{"compound": "cubic ZrN", "space_group": "Fm-3m, No. 225", "system": "under uniaxial tension along [110], all other stress components relaxed", "method": "r2SCAN", "[001] lateral strain at a longitudinal tensile strain of 15% [%]": -2.6, "[001] lateral strain at a longitudinal tensile strain of 17.5% [%]": -3.1, "[001] lateral strain at a longitudinal tensile strain of 20% [%]": -3.5}
{"compound": "Mo", "space_group": "Im-3m, No. 229", "system": "ordered alloy formed by replacing 1 out of every 16 Mo atoms with Ca, neutral Mo15Ca supercell, space group Pm-3m, uniaxial tension along [100], transverse stresses relaxed", "method": "r2SCAN", "transverse strain perpendicular to the loading direction and to [010] at 15% tensile strain [%]": -4.0}
{"compound": "Ge", "space_group": "Fd-3m, No. 227", "system": "ordered alloy formed by replacing 1 out of every 16 Ge atoms with Si, neutral Ge15Si supercell, space group R3m, uniaxial tension along [111], all other stress components relaxed", "method": "r2SCAN", "transverse strain perpendicular to the loading direction and to [1-10] at 15% tensile strain [%]": -1.2, "transverse strain perpendicular to the loading direction and to [1-10] at 17.5% tensile strain [%]": -1.4, "transverse strain perpendicular to the loading direction and to [1-10] at 20% tensile strain [%]": -1.5}
{"compound": "hexagonal MoSi2", "space_group": "P6222, No. 180", "system": "C40 structure, uniaxial tension along [0001], all other stress components relaxed", "method": "r2SCAN", "remark": "treated as a metal, though r2SCAN gives it a small gap", "transverse strain perpendicular to the loading direction and to [2-1-10] at 1% tensile strain [%]": -0.2, "transverse strain perpendicular to the loading direction and to [2-1-10] at 2.5% tensile strain [%]": -0.6, "transverse strain perpendicular to the loading direction and to [2-1-10] at 5% tensile strain [%]": -1.1, "transverse strain perpendicular to the loading direction and to [2-1-10] at 7.5% tensile strain [%]": -1.6, "transverse strain perpendicular to the loading direction and to [2-1-10] at 10% tensile strain [%]": -2.0, "transverse strain perpendicular to the loading direction and to [2-1-10] at 12.5% tensile strain [%]": -2.4}
{"compound": "hexagonal GaP", "space_group": "P63mc, No. 186", "system": "hexagonal wurtzite, tensile loading parallel to [0001], cell otherwise free to deform", "method": "r2SCAN", "transverse strain perpendicular to the loading direction and to [2-1-10] at 15% tensile strain [%]": -1.1, "transverse strain perpendicular to the loading direction and to [2-1-10] at 16.2% tensile strain [%]": -1.1, "transverse strain perpendicular to the loading direction and to [2-1-10] at 17.5% tensile strain [%]": -1.1}
{"compound": "tetragonal RuO2", "space_group": "P42/mnm, No. 136", "system": "rutile-type structure, uniaxial tension along [100], other stresses relaxed", "method": "r2SCAN", "remark": "run without spin, though a magnetic state lies lower at the highest stress; past the first instability in r2SCAN", "transverse strain perpendicular to the loading direction and to [010] at 32.5% tensile strain [%]": -2.5}
{"compound": "Ru", "space_group": "P63/mmc", "system": "ordered alloy with Nb on 1 of 16 Ru sites, neutral Ru15Nb cell of symmetry P-6m2, in tension along [0001], other stresses relaxed", "method": "r2SCAN", "transverse strain perpendicular to the loading direction and to [2-1-10] at 11.1% tensile strain [%]": -2.0, "transverse strain perpendicular to the loading direction and to [2-1-10] at 12.5% tensile strain [%]": -2.3, "transverse strain perpendicular to the loading direction and to [2-1-10] at 15% tensile strain [%]": -2.8}
{"compound": "Cu", "space_group": "Fm-3m, No. 225", "system": "ordered alloy formed by replacing 1 out of every 16 Cu atoms with Pb, Cu15Pb, no net charge, symmetry Im-3m, stretched along [110], other stresses zero", "method": "r2SCAN", "transverse strain perpendicular to the loading direction and to [001] at 1% tensile strain [%]": 0.1, "transverse strain perpendicular to the loading direction and to [001] at 2.5% tensile strain [%]": 0.4, "transverse strain perpendicular to the loading direction and to [001] at 5% tensile strain [%]": 0.9, "transverse strain perpendicular to the loading direction and to [001] at 6.2% tensile strain [%]": 1.2, "transverse strain perpendicular to the loading direction and to [001] at 6.8% tensile strain [%]": 1.4, "transverse strain perpendicular to the loading direction and to [001] at 7.5% tensile strain [%]": 1.6}
{"compound": "orthorhombic HfO2", "space_group": "Pca21, No. 29", "system": "polar orthorhombic structure with a > c > b, pulled along [001], all other stress components relaxed to zero", "method": "r2SCAN", "[100] lateral strain at a longitudinal tensile strain of 1% [%]": -0.2, "[100] lateral strain at a longitudinal tensile strain of 2.5% [%]": -0.5, "[100] lateral strain at a longitudinal tensile strain of 5% [%]": -0.8, "[100] lateral strain at a longitudinal tensile strain of 7.5% [%]": -1.0, "[100] lateral strain at a longitudinal tensile strain of 8.8% [%]": -1.1, "[100] lateral strain at a longitudinal tensile strain of 9.1% [%]": -1.1}